According to DFT (r2SCAN), dirhodium trisulfate (R-3, no. 148) has a net magnetic moment μ of 0.00 μB/atom.
At the DFT-PBEsol level, WSi2 (C2/m) shows a net magnetic moment μ of 0.00 μB/atom.
At the hybrid DFT (HSE06) level, NaAgGaAlO4 (Pc, no. 7) shows a net magnetic moment μ of 0.00 μB/atom.
According to r²SCAN+rVV10, Hg3BeSe4 (I-42m, no. 121) has a net magnetic moment μ of 0.00 μB/atom.
According to hybrid DFT (HSE06), AgZn2AlS4 (I-42m, no. 121) has a net magnetic moment μ of 0.00 μB/atom.
At the DFT (r2SCAN) level, La2AcNi6B6C3 (I4/mmm, no. 139) shows a net magnetic moment μ of 0.00 μB/atom.
According to DFT (r2SCAN), HfAsS (P4/nmm, no. 129) has a net magnetic moment μ of 0.00 μB/atom.
According to r²SCAN+U, MnO2 (I4/m) has a net magnetic moment μ of 0.00 μB/atom.
At the DFT (r2SCAN) level, Mg17AlTe18 (P2/m) shows a net magnetic moment μ of 0.00 μB/atom.
At the HSEsol level, Ag5ZnBeAl5Te12 (C2, no. 5) shows a net magnetic moment μ of 0.00 μB/atom.
According to DFT (r2SCAN), Sc12Co6Sb (Im-3, no. 204) (remark: the magnetic order is undecided) has a net magnetic moment μ of 0.05 μB/atom.
At the r²SCAN+rVV10 level, KSc4Zr4Nb2C9F2 (R3m, no. 160) shows a net magnetic moment μ of 0.00 μB/atom.
According to DFT (r2SCAN), Ti3IrO (Pnma, no. 62) has a net magnetic moment μ of 0.00 μB/atom.
According to HSE06+D3, Sn3WS5 (Pc, no. 7) has a net magnetic moment μ of 0.00 μB/atom.
At the r²SCAN+rVV10 level, ordered NaAlSiTeSe2.5S0.5 (P-1, no. 2) shows a net magnetic moment μ of 0.00 μB/atom.
According to DFT (r2SCAN), Ba3Sc2Cu6Pb2O5 (Pmm2) has a net magnetic moment μ of 0.00 μB/atom.